| compound | case | theory | remark | result |
|---|---|---|---|---|
| gaseous Ti(NH2)3Cl | - | ωB97X-D3(BJ) | - | permanent dipole moment 3.08 D |
| otherwise uncovered GaP(110) | reaction Ga(CH3)2* → GaCH3* + CH3* (decomposition of an adsorbed fragment; the group's CH3 moves to a surface Ga atom that is bonded to its site, and its Ga atom bonds to a surface Ga atom that is bonded to its site) at two bonded surface atoms (Ga-CH3 and P-Ga(CH3)2), cell area 1.25 nm² | rev-vdW-DF2//r²SCAN+rVV10 | not checked against measurements | reaction energy (E_products − E_reactants) 0.14 eV |
| reaction Ti(CH3)Cl3* → TiCl3* + CH3* on Al-terminated γ-TiAl(110) precovered with 8.8 H per nm² | supercell area of 1.37 nm² | rev-vdW-DF2 | - | stretched Ti-C bond length in the TS geometry (bond breaking) 3.63 Å; imaginary frequency of the transition state (magnitude, rigid slab) 68 1/cm; q_ads(TS), net Bader charge -1.87 e; ΔE_ZPE‡ for the forward reaction -0.05 eV |
| amorphous In-Ga-Zn oxide (In:Ga:Zn = 3:2:1) | O atom (bonded to 2 In and 1 Ga at 1.86 to 2.10 Å), defect-free, quenched sample 5 | r²SCAN with semicore states | such values missed their lab check; a learned potential made the glass | ¹⁷O C_Q 5.31 MHz |
| amorphous Al2O3 with 7.2 OH per nm² | C atom (bonded to H and 2 C; one of 5 alike) of intact adsorbed benzaldehyde, coverage 0.90 per nm² | r²SCAN ΔSCF on r²SCAN+rVV10 geometries | not checked against measurements; one small patch, and a learned potential made the glass; the surface is metastable, as it has a lower form; less sure, as electrons probably drifted into a level that the hole pulls down | core-level C 1s binding-energy shift (relative to C bonded to H and 2 C in gaseous benzaldehyde, a mean over 5 such atoms) -0.04 eV; final-state (screening) part of the C 1s shift (relative to C bonded to H and 2 C in gaseous benzaldehyde, a mean over 5 such atoms) -0.88 eV |
| loss of one H atom from adsorbed CH3CH2I to the Rh(111) surface, leaving CH2CH2I* and H*, at a PF3 precoverage of 3.0 per nm² | supercell area of 1.01 nm² | RPBE//rev-vdW-DF2 | further bonds break past the saddle | reaction barrier measured from the adsorbed reactant 1.38 eV; transition-state energy relative to that on the clean surface, both referenced to the gas phase 1.26 eV |
| single Co adatom on fcc Co(111) | - | transition-state theory on r²SCAN+rVV10 with RPBE's prefactor | this method missed its lab check on barriers; only a scale, as the barrier is under 3 kT | rate constant k_hop(25 °C) per path, easiest direction 4.4e+11 s⁻¹; rate constant k_hop(100 °C) per path, easiest direction 6.3e+11 s⁻¹; rate constant k_hop(250 °C) per path, easiest direction 9.5e+11 s⁻¹; rate constant k_hop(400 °C) per path, easiest direction 1.2e+12 s⁻¹ |
| Si vacancy defect near the (001) Si/Al2O3 interface | 1.8 Å into the Si from interface 2, the lower (001) face of Si against Al2O3, at a site bonded to 4 Si, Fermi level at the VBM of Si, against Si | r²SCAN | one site in one model; includes a wider rearrangement of the stack; not converged with the cell's size; not checked against measurements | E_form(q = +2) 2.63 eV |